Simulation summary

| formula | symmetry | system | method | remark | E<sub>surf</sub> [J m⁻²] |
|---|---|---|---|---|---|
| (100) NaMn<sub>3</sub>O<sub>6</sub> surface | C2/m | d<sub>slab</sub> = 9.4 Å | DFT-r2SCAN | doubtful: it includes the strain energy of another functional's geometry | 0.98 |
| (001) Ag<sub>3</sub>Cu surface | P4/nmm | d<sub>slab</sub> = 15.3 Å | DFT-r2SCAN | - | 1.01 |
| (100) Fe<sub>5</sub>O<sub>8</sub> surface | C2/m | d<sub>slab</sub> = 9.5 Å | DFT-PBEsol | - | 0.93 |
| CdS | P42/mnm | (100) surface, 10.6 Å film | DFT (LDA) | doubtful: it includes the strain energy of another functional's geometry | 0.35 |
| (11-20) Mg<sub>2</sub>Au<sub>4</sub>AgAl surface | R-3m | d<sub>slab</sub> = 9.1 Å | DFT-r2SCAN | - | 0.92 |
| LiBaGaP2 | C2/m | (001) surface, 8.3 Å film | DFT-HSE06 | - | 0.49 |
| Fe6ZrGe4 | R-3m | (0001) surface, 13.1 Å film | DFT (LDA) | not the ground state; doubtful: it includes the strain energy of another functional's geometry | 1.97 |
| (010) Pt<sub>5</sub>PdGe<sub>2</sub>Si surface | Amm2 | d<sub>slab</sub> = 17.1 Å | PET-OMAD-S (machine-learned potential) | - | 1.44 |
| (100) TiMoN surface | P4/nmm | d<sub>slab</sub> = 7.6 Å | PET-MAD-S 1.6 (machine-learned potential) | - | 3.23 |
| AuCu3 | Pmmm | (110) surface, 6.4 Å film | EAM (force field) | - | 1.33 |
| (10-10) LiTl<sub>2</sub>TiCl<sub>6</sub> surface | R-3 | d<sub>slab</sub> = 6.0 Å | DFT-PBEsol | - | 0.23 |
| (11-20) MgAs<sub>2</sub>O<sub>6</sub> surface | P-31m | d<sub>slab</sub> = 4.8 Å | DFT-r2SCAN | - | 1.33 |